Calculated properties

## F12 Ge1 S2 (Pnnm)
r2SCAN+rVV10 results
mean electron mass: 3.20 electron masses

## anti-CdI2-type Ti2O
r²SCAN results
permittivity at 633 nm (ε1): 1.4
permittivity at 633 nm (ε2): 19

## Li5USe5 (C2/m)
r²SCAN results
net moment: 0.00 μB per atom

## RbK4Pu3O12 (Im-3m)
r²SCAN results
net spin moment (with spin-orbit coupling): 2.75 μB per formula unit

## Ge1 Ir2 Zr1 (Cmcm)
r²SCAN results
nearest neighbours (Ir–Ge): 2.50 Å
nearest neighbours (Zr–Ge): 2.82 Å

## Ge1 Hf1 Ni1 (F-43m)
r²SCAN results
volume: 16.4 Å³ per atom

## Ga1 Sc2 Si2 (P4/mbm)
r²SCAN results
elastic constant (C11): 152 GPa
elastic constant (C12): 74.7 GPa
elastic constant (C13): 62.7 GPa
elastic constant (C33): 184 GPa
elastic constant (C44): 88.4 GPa
elastic constant (C66): 68.1 GPa

## Ti3ZnGa4 (Pmna)
r²SCAN results
mean Bader charge (Ti): 1.04 e
mean Bader charge (Zn): -0.29 e
mean Bader charge (Ga): -0.70 e

## Bi1 Cl6 Cu1 Tl2 (I4mm)
r2SCAN+rVV10 results
mean electron mass: 0.40 electron masses

## Ir5 Nb4 Ti1 (P4/mmm)
r²SCAN results
shear modulus: 108 GPa
Young's modulus: 286 GPa
Poisson ratio: 0.32
density: 14.6 g/cm³
hydrostatic bulk modulus: 269 GPa
universal anisotropy index: 0.59

## anti-Ruddlesden–Popper Ca4As2O
r²SCAN results
bulk over shear modulus: 1.36
longitudinal sound speed: 6.01 km/s
transverse sound speed: 3.66 km/s
mean sound speed: 4.04 km/s
Debye temperature: 426 K
minimum lattice thermal conductivity: 0.93 W/(m K)

## Ag4 Ca1 Ga1 In2 (R-3m)
r²SCAN results
states at the Fermi level per eV per atom of its element (Ca 3d): 0.48
states at the Fermi level per eV per atom of its element (Ag 4d): 0.053
states at the Fermi level per eV per atom of its element (In 5s): 0.062
states at the Fermi level per eV per atom of its element (In 5p): 0.60
states at the Fermi level per eV per atom of its element (Ga 4s): 0.14
states at the Fermi level per eV per atom of its element (Ga 4p): 0.31